compound; symmetry; case; functional; remark; result
columbite MgNb2O6; -; substitutional titanium impurity at the niobium site, in the growth that favours it most; r²SCAN with HSE06 band edges; -; "formation energy in the +3 charge state with the Fermi level at the valence band maximum -1.19 eV; formation energy in the +2 charge state with the Fermi level at the valence band maximum -0.43 eV; formation energy in the +1 charge state with the Fermi level at the valence band maximum 0.39 eV; formation energy in the 0 charge state with the Fermi level at the valence band maximum 1.98 eV; formation energy in the -1 charge state with the Fermi level at the valence band maximum 3.00 eV"
Pd4Ag4Au; I4/mmm, No. 139; Mössbauer hyperfine parameters of 197Au; r²SCAN; -; "Mössbauer quadrupole splitting of gold 0.66 mm/s; electric field gradient V_zz at Au 6.26 ×10²¹ V/m²; quadrupole asymmetry parameter for gold 0.00"
KVOF4; P2_1/c, No. 14; -; r²SCAN; -; hole–LO-phonon Fröhlich coupling α_h 20.6
LaIrGe; P2_13, No. 198; -; r²SCAN; -; "magnitude of C_Q(Ir) 606 MHz; highest ν_NQR(Ir) 303 MHz"
Pt8AuB5; C2/m, No. 12; Mössbauer hyperfine parameters of 197Au; r²SCAN; -; "Mössbauer quadrupole splitting of gold -1.71 mm/s; electric field gradient V_zz at Au -15.7 ×10²¹ V/m²; quadrupole asymmetry parameter for gold 0.42"
CrFe2Ir; I-4m2, No. 119; -; r²SCAN; -; "electric field gradient V_zz at Ir 5.81 ×10²¹ V/m²; quadrupole asymmetry parameter for iridium 0.00"
RbUCl4; C2/c, No. 15; -; r²SCAN+U shifted to the HSE06 gap; -; n(589 nm) 1.47
LaSn; Cmcm, No. 63; -; r²SCAN; -; cell volume per atom 32.2 A^3/atom
HgSO4; Pmn2_1, No. 31; -; r²SCAN; -; "electric field gradient V_zz at Hg 20.6 ×10²¹ V/m²; quadrupole asymmetry parameter for mercury 0.70; magnitude of C_Q(Hg) 193 MHz; highest ν_NQR(Hg) 104 MHz; quadrupole asymmetry parameter for sulfur 0.05"
V3Cr2Fe; P4/mmm, No. 123; -; r²SCAN + SOC; -; "magnetocrystalline anisotropy K 0.028 MJ/m³; magnetic anisotropy ΔE 0.0022 meV per magnetic atom"
Tl3Y3USe8; R-3m, No. 166; -; r²SCAN+rVV10; -; "average volume of thallium atoms by Bader partitioning 31.6 Å3; average volume of yttrium atoms by Bader partitioning 15.3 Å3; average volume of uranium atoms by Bader partitioning 20.7 Å3; average volume of selenium atoms by Bader partitioning 35.8 Å3"
BN; F-43m; P on N's site, in the growth that favours it most; r²SCAN with HSE06 band edges; -; formation energy in the 0 charge state with the Fermi level at the valence band maximum 5.50 eV
CaCoO(AsO4); P2_12_12_1, No. 19; -; r²SCAN+U; -; "average Bader charge of Ca 1.66 e; average Bader charge of Co 1.73 e; average Bader charge of As 2.80 e; average Bader charge of O -1.24 e"
BiAsS3; Pnma, No. 62; -; r²SCAN + SOC; The undoped crystal's own electrons and holes change the coefficient by 10 μV/K or more up to 10¹⁹ per cm³ at 900 K, and the second set's often at heavier doping and lower temperature too. Those values hang on the gap, and on giving electrons and holes the same relaxation time. r2SCAN usually makes a gap too narrow. HSE06 gives these bands a gap of 1.29 eV; Seebeck coefficient along a at zero doping and T = 900 K -108 uV/K
CrVMoO7; P-1, No. 2; at 600 K; r²SCAN+U; -; phonon frequency at which cumulative κ_lat reaches 50% of the total 78 cm⁻¹
Ba2HfTiO6; P4mm; Al on Ti's site, in the growth that favours it most; r²SCAN with HSE06 band edges; -; formation energy (E_F = E_g/2) 0.42 eV